CrNiPd14 (space group Amm2) was studied in r2SCAN + spin-orbit coupling, where its orbital contribution to the Cr magnetic moment with spins oriented along the c axis equals 0.037 Bohr magnetons, its orbital contribution to the Ni magnetic moment with spins oriented along the c axis equals 0.075 Bohr magnetons, its orbital moment μL of Cr for b-axis magnetisation equals 0.047 Bohr magnetons and its orbital moment μL of Ni for b-axis magnetisation equals 0.079 Bohr magnetons.

The 189Os Mössbauer spectrum of TlOsHCl6 (space group Cm) was studied in r2SCAN+rVV10, where its Os Mössbauer quadrupole coupling constant e²qQ equals 20.62 mm/s, its Os-site Vzz equals 29.0 ×10²¹ V/m² and its (Vxx − Vyy)/Vzz at the Os site equals 0.75.

Within r2SCAN, Dy3FeGaS7 (space group P6_3) is found to have a total magnetic moment without the 4f contribution of 0.00 μB per formula unit.

Cu2HgSiTe3S (space group Cm) was studied in r2SCAN+rVV10, where its square root of the per-axis mean-square displacement (MSD) of Cu at 0 K equals 0.053 Å, its square root of the per-axis mean-square displacement (MSD) of Hg at 0 K equals 0.045 Å, its square root of the per-axis mean-square displacement (MSD) of Si at 0 K equals 0.050 Å, its square root of the per-axis mean-square displacement (MSD) of Te at 0 K equals 0.039 Å and its square root of the per-axis mean-square displacement (MSD) of S at 0 K equals 0.052 Å.

Within r2SCAN, Ba3B2N4 (space group P2_12_12_1) is found to have an rms displacement u_rms of Ba along [100] at T = 298 K of 0.101 Å, a √⟨u_b²⟩ of Ba at 298 K of 0.108 Å, an rms thermal displacement of Ba atoms parallel to c at 298 K of 0.101 Å, an rms displacement u_rms of B along [100] at T = 298 K of 0.100 Å, a √⟨u_b²⟩ of B at 298 K of 0.103 Å and an rms thermal displacement of B atoms parallel to c at 298 K of 0.098 Å.

Within r2SCAN+rVV10, SiC2N4 (100) [Pn-3m]/Ba2ZrO4 (001) [I4/mmm] is found to have a work of separation (WoS) of 0.87 J/m2 and a potential step due to the interface dipole of 2.37 eV.

Within DD-RSH-CAM, interstitial H in In3AlSb4 (space group I-42m) is found to have a transition level ε(1+/1-) measured from the VBM of 0.48 eV and a transition level ε(1+/1-) measured down from the CBM of 0.43 eV.

PbS (space group Pnma) was studied in HSE06 + spin-orbit coupling, where its σa/τ (undoped, 600 K) equals 1.4e-05 ×10¹⁸ per Ω m s.

O_{N} in C12H16CaK2N12O16 (space group C2/m) (4g site (0, 0.15, 0), chemical potentials set by the decomposition products) was studied in r2SCAN+rVV10 with HSE06 band edges, where its ΔHf (EF = E_VBM + Eg/2) equals 1.59 eV.

Within r2SCAN+U, AuV2O6 (space group P-1) is found to have an Au-site Vzz of 8.17 ×10²¹ V/m², a (Vxx − Vyy)/Vzz at the Au site of 0.59, an absolute value of the nuclear quadrupole coupling constant of gold of 108 MHz and a highest-frequency Au NQR line of 57.0 MHz.

Within r2SCAN+U, BiW4O12 (space group Fmmm) is found to have a bulk resistivity times mean free path along the axis where the product is largest of 60.6 ×10⁻¹⁶ Ω m².

Cu vacancy in CuCdGaS3 (space group Cm) was studied in DD-RSH-CAM (remark: further charges may be stable), where its transition level ε(0/1-) measured from the VBM equals 0.82 eV and its transition level ε(0/1-) measured down from the CBM equals 1.18 eV.

Recoil-free γ-ray resonance absorption by gold-197 in VPd2Au2 (space group I4/mmm) was studied in r2SCAN, where its ΔEQ(Au) equals 0.28 mm/s, its Au-site Vzz equals 2.58 ×10²¹ V/m² and its (Vxx − Vyy)/Vzz at the Au site equals 0.20.

C21H15BrO (space group Cc) was studied in r2SCAN+rVV10 shifted to the HSE06 gap, where its constringence equals 5.4.

Within r2SCAN, Rb2CdP2O7 (space group P2_1/c) is found to have an rms displacement u_rms of Rb along [100] at T = 298 K of 0.153 Å, a √⟨u_b²⟩ of Rb at 298 K of 0.138 Å, an rms thermal displacement of Rb atoms parallel to c at 298 K of 0.143 Å, an rms displacement u_rms of Cd along [100] at T = 298 K of 0.099 Å, a √⟨u_b²⟩ of Cd at 298 K of 0.113 Å and an rms thermal displacement of Cd atoms parallel to c at 298 K of 0.121 Å.

Within r2SCAN, Y4PtBi (space group P2_1/m) is found to have a convex hull distance ΔE_hull of 64 meV/atom, an E_coh of 4.91 eV per atom, a density of states at the Fermi energy of 0.44 per eV per atom, a bare Sommerfeld coefficient of 6.24 mJ/(mol K²), a crystallographic density Dx of 7.40 g/cm³ and a SOC-corrected formation energy of -0.826 eV per atom.